Computed values

Q: What does r2SCAN with semicore states give for an O atom (bonded to 1 In and 2 Zn at 1.91 to 2.09 Å) in a-InZnO (In:Zn = 1:1) (pristine, quenched model 2) (remark: such values missed their lab check; a learned potential made the glass)?
A: The nuclear quadrupole coupling constant C_Q of ¹⁷O is 3.06 MHz.

Task: estimate the LAK on r2SCAN geometries result for an O atom (bonded to 1 In, 1 Ga and 1 Zn; 2.80 Å from the defect) at an O vacancy holding one H (charge -1; as H on metal; the missing O was bonded to 2 Ga and 2 Zn; nearest metals Ga at 1.8 Å, Zn at 2.5 Å, Ga at 2.9 Å, In at 3.3 Å and Zn at 3.5 Å) in low-density amorphous structure of InGaZnO₄ at 5.24 grams per cubic centimetre (remark: such values missed their lab check; a learned potential made the glass; it may ionize in a larger cell; metals trap two of the electrons, and in HSE06 such forms are almost never as stable as charge +1; includes a lasting rearrangement of the glass).
Answer: nuclear quadrupole coupling constant C_Q of ¹⁷O -4.88 MHz

Q: What does r²SCAN give for an O atom (bonded to 1 In, 1 Ga and 1 Zn; 1.77 Å from the defect) at interstitial H (charge -1; as a hydroxyl; nearest metals Zn at 2.4 Å, Zn at 2.5 Å, In at 2.6 Å, In at 2.8 Å and In at 3.0 Å) in amorphous oxide with a metal composition of In:Ga:Zn = 2:1:1 (remark: such values missed their lab check; a learned potential made the glass; metals trap two of the electrons, and in HSE06 such forms are almost never as stable as charge +1)?
A: The nuclear quadrupole coupling constant C_Q of ¹⁷O is 3.59 MHz and the electric field gradient asymmetry parameter is 0.75.

Task: estimate the r²SCAN result for an O atom (bonded to 3 In and 1 Zn at 2.00 to 2.29 Å) in amorphous oxide with a metal composition of In:Ga:Zn = 4:2:3 (pristine, quenched model 1) (remark: such values missed their lab check; a learned potential made the glass).
Answer: nuclear quadrupole coupling constant C_Q of ¹⁷O -2.05 MHz and electric field gradient asymmetry parameter 0.52

Q: What does LAK on r2SCAN geometries give for an O atom (bonded to 2 Ga and 1 Zn; 2.50 Å from the defect) at interstitial H (charge -1; as a hydroxyl; nearest metals Zn at 2.4 Å, Zn at 2.4 Å, Zn at 2.4 Å, Ga at 2.9 Å and Zn at 2.9 Å) in a-GaZnO (Ga:Zn = 1:5) (remark: such values missed their lab check; a learned potential made the glass; metals trap two of the electrons, and in HSE06 such forms are almost never as stable as charge +1)?
A: The nuclear quadrupole coupling constant C_Q of ¹⁷O is 4.78 MHz.

Q: What does r²SCAN give for an O atom (bonded to 3 Ga; 3.11 Å from the defect) at an O vacancy (charge 0; the missing O was bonded to 3 Ga; nearest metals Ga at 1.3 Å, Ga at 1.7 Å, Ga at 3.0 Å, Ga at 3.2 Å and Ga at 3.3 Å) in amorphous Ga2O3 (remark: such values missed their lab check; a learned potential made the glass; includes a lasting rearrangement of the glass)?
A: The nuclear quadrupole coupling constant C_Q of ¹⁷O is 5.80 MHz and the electric field gradient asymmetry parameter is 0.59.

Task: estimate the r²SCAN result for an O atom (bonded to 1 Ga and 3 Zn; 3.60 Å from the defect) at interstitial H (charge -1; as a hydroxyl; nearest metals Zn at 2.3 Å, In at 2.6 Å, Ga at 2.7 Å, In at 2.8 Å and Ga at 2.8 Å) in amorphous oxide with a metal composition of In:Ga:Zn = 1:1:4 (remark: such values missed their lab check; a learned potential made the glass; it may ionize in a larger cell; metals trap two of the electrons, and in HSE06 such forms are almost never as stable as charge +1).
Answer: nuclear quadrupole coupling constant C_Q of ¹⁷O 2.73 MHz and electric field gradient asymmetry parameter 0.71

Q: What does LAK on r2SCAN geometries give for an O atom (bonded to 2 In and 1 Zn; 2.59 Å from the defect) at interstitial H (charge +1; as a hydroxyl; nearest metals Zn at 2.3 Å, Zn at 2.6 Å, In at 2.6 Å, In at 2.6 Å and Ga at 2.8 Å) in amorphous In-Ga-Zn oxide (In:Ga:Zn = 5:1:3) (remark: such values missed their lab check; a learned potential made the glass)?
A: The nuclear quadrupole coupling constant C_Q of ¹⁷O is 3.76 MHz.

Q: What does HSE06 on r2SCAN geometries give for an O atom (of a hydroxyl; neighbours Ga at 1.90 Å (which has 4 O), Zn at 2.00 Å (4 O); H at 0.975 Å; 0.97 Å from the defect) at an O vacancy holding two H (charge +2; as one H on metal and a hydroxyl; the missing O was bonded to 2 Ga and 1 Zn; nearest metals Ga at 1.9 Å, Ga at 2.0 Å, Zn at 2.9 Å, Ga at 3.3 Å and Ga at 3.3 Å) in amorphous oxide with a metal composition of In:Ga:Zn = 1:3:2 (remark: such values missed their lab check; a learned potential made the glass; the sign means little, as η is near 1)?
A: The nuclear quadrupole coupling constant C_Q of ¹⁷O is 6.72 MHz and the electric field gradient asymmetry parameter is 0.80.

Q: What does LAK on r2SCAN geometries give for an O atom (bonded to 2 In and 1 Zn at 1.93 to 2.13 Å) in a-InZnO (In:Zn = 5:1) (pristine, quenched model 1) (remark: such values missed their lab check; a learned potential made the glass)?
A: The nuclear quadrupole coupling constant C_Q of ¹⁷O is 4.51 MHz.

Task: estimate the r2SCAN with semicore states result for an O atom (bonded to 1 In and 2 Ga at 1.86 to 2.20 Å) in a-InGaO (In:Ga = 1:1) (pristine, quenched model 4) (remark: such values missed their lab check; a learned potential made the glass).
Answer: nuclear quadrupole coupling constant C_Q of ¹⁷O 5.79 MHz

Q: What does HSE06 on r2SCAN geometries give for an O atom (bonded to 1 In and 2 Ga; 3.45 Å from the defect) at interstitial H (charge -1; as H on metal; nearest metals In at 1.8 Å, In at 2.0 Å, Ga at 2.8 Å, In at 3.0 Å and Ga at 3.7 Å) in a-InGaO (In:Ga = 3:1) (remark: such values missed their lab check; a learned potential made the glass; usually not the lowest form at this charge)?
A: The nuclear quadrupole coupling constant C_Q of ¹⁷O is 5.16 MHz.